First-principles data

[binary-encounter-Bethe (BEB) theory on Hartree-Fock orbitals with an ωB97M-V threshold] gaseous Ti(NH2)2, name: diamidotitanium (remark: not checked against measurements; Hartree-Fock's electronic state may differ from DFT's): electron-impact ionization rate coefficient (Maxwellian electrons, kT = 2 eV) = 7.9e-16 m³/s, electron-impact ionization rate coefficient (Maxwellian electrons, kT = 3 eV) = 4e-15 m³/s, electron-impact ionization rate coefficient (Maxwellian electrons, kT = 5 eV) = 1.8e-14 m³/s, electron-impact ionization rate coefficient (Maxwellian electrons, kT = 10 eV) = 7.7e-14 m³/s
[r²SCAN+rVV10//rev-vdW-DF2] the reaction CH2C(C)CH2O* → CH2C(C)CHO* + H* on Ru(10-15) (remark: not checked against measurements): reaction energy (each species adsorbed separately) = -0.38 eV
[r²SCAN+rVV10] OH-terminated amorphous SiO2 (4.1 OH nm⁻²), reaction C6H4N3* + H* → benzotriazole at a full inhibitor layer of benzotriazole (bound by benzotriazole + OH* → C6H4N3* + H2O; 2.1 per nm²), 1.45 nm² of surface per supercell (remark: this method missed its lab check on layers' densities and losses; one patch of a glass that a learned potential made; the slab has a lower form): reaction energy (to the adsorbed products) = 1.84 eV, reaction energy (to the separated products) = 2.76 eV, desorption energy of the gaseous product = 0.92 eV
[DFT-r2SCAN] 4H-SiC (P63mc) with Sb on 6.25% of the Si sites (3.0×10²¹ cm⁻³), periodic array of neutral dopants, site beside 4 C (quasi-cubic), at the undoped r2SCAN lattice, site symmetry 3m, no spin-orbit coupling (remark: the same calculation in HSE06 missed its lab check; another form is close in energy, and other methods may prefer it): calculated change in the band gap (undoped host with as many electrons in jellium) = -0.027 eV, optical effective mass (undoped host with as many electrons in jellium) = 0.508 m_e, unscreened plasma energy (undoped host with as many electrons in jellium) = 2.87 eV
[transition-state theory on HSE06-D3(BJ)//r²SCAN+rVV10] OH-terminated amorphous Al2O3 (7.2 OH nm⁻²), reaction [C2H3O2]* + MoOCl4 → Cl* + [C2H3O2]MoOCl3* at a full inhibitor layer of acetic acid (bound by AcOH + OH* → C2H3O2* + H2O; 5.4 per nm²), surface cell area 1.11 nm², p = 10 Pa (remark: not checked against measurements; an unconfirmed saddle; one patch of a glass that a learned potential made; other bonds change too; the reference layer relaxed to a lower form; the slab has a lower form; with estimated vibrations): Arrhenius activation energy of the reaction from the adsorbed state (400 °C) = 2.18 eV, log10 of the rate constant of the reaction from the adsorbed state in s⁻¹ (400 °C) = -3.1, log10 of the reverse rate constant in s⁻¹ (400 °C) = 7.9, log10 of the forward rate per site in s⁻¹, ignoring the reverse reaction (400 °C) = -9.4
[r²SCAN+rVV10//rev-vdW-DF2] *C2H2 → *CHC + *H over Ir(211) (remark: the same calculation in rev-vdW-DF2 missed its lab check): activation barrier from the adsorbed reactant = 0.50 eV, energy of the transition state relative to the gas-phase reactant = -3.32 eV
[rev-vdW-DF2 on r²SCAN+rVV10 geometries] one Ru atom on free-standing monolayer h-BN with a single B vacancy (remark: not checked against measurements; leaving the opening costs more): barrier to pass through the sheet from where it lands = 2.00 eV
[DFT-r2SCAN] nickel monosilicide (NiSi) (Pnma), fluorine in an interstitial position (F(i)), another low site, F takes a site of Si and pushes that atom out, F next to 1 Si and 2 Ni, host Si displaced off the lattice sites, 0.64 Å from the nearest ideal Si site: Bader charge of F = -0.91 e, Bader volume of F = 9.1 Å³
[rev-vdW-DF2] AlH(CH3)I adsorbed on the Al-terminated θ-CuAl2(001) surface: shortest bond from adsorbate Al to surface Al = 2.63 Å, shortest bond from adsorbate H to surface Al = 1.75 Å, shortest bond from adsorbate I to surface Al = 2.87 Å, Al-C bond length within the adsorbate = 1.96 Å, C-H bond length within the adsorbate = 1.10 Å, Al-H bond length within the adsorbate = 1.75 Å
[LAK on r²SCAN geometries] In-Ga-Zn oxide (amorphous, 10:1:1 metal atomic ratio), O atom (bonded to 2 In and 1 Ga; 3.20 Å from the defect) at interstitial H (charge +1; as a hydroxyl; nearest metals In at 2.6 Å, In at 2.6 Å, In at 3.0 Å, In at 3.1 Å and In at 3.2 Å) (remark: such values missed their lab check; a learned potential made the glass; includes a lasting rearrangement of the glass): quadrupole coupling C_Q of ¹⁷O = 4.90 MHz
[HSE06 ΔSCF] SiO2/Si(110), O atom (bonded to 2 Si at 1.61 to 1.64 Å with an angle of 137°; 2.6 Å from the defect's centre; 5.4 Å into the amorphous SiO2 from the interface) at an O vacancy (charge 0; 4.7 Å into the amorphous SiO2 from the interface) in a stack (remark: atoms' shifts narrowly missed their lab check; one small model of the interface): core-level O 1s binding-energy shift (relative to the same atom without the defect) = -0.31 eV
[HSE06 on r²SCAN+rVV10 geometries] (Y_Hf, V_O) defect pair at the 180° domain wall parallel to (100) in the polar orthorhombic Pca2₁ phase of HfO2, with the tetragonal pattern reversed and the polar layers in register, charge +1, defect at (0, 0, 0) and (0.25, -0.25, -0.25) of the non-polar parent's cell, 3-fold O site, one defect per 51 Å² of wall (remark: not checked against measurements; the defect changes its form as the wall passes; uncorrected for its images' field, which can attract the wall): size of its energy difference between the two domains = 0.126 eV